Computed values

Calculations on the gas-phase reaction HfCl3(OtBu) → HfCl3(OH) + Me2C=CH2 with ωB97M(2)//PBE0-D3(BJ) (remark: not checked against measurements) yield a ΔH(298 K) of reaction of 89.6 kJ mol⁻¹.

With r2SCAN+rVV10 on rescaled rev-vdW-DF2 geometries, we obtain for Ru substituting for one Si atom in the outermost atomic layer of Si-terminated TaSi$_{2}$(10$\bar{1}$2) (Ru shifts off the site during geometry optimization) (remark: the same calculation in rev-vdW-DF2 missed its lab check on pure metals) an E$_{f}$(Ru_Si) with respect to solid Ru and Si of 1.99 eV and a segregation energy E$_{seg}$ with respect to the same type of site at a depth of 4.2 Å (negative if this site is favoured) of 0.22 eV.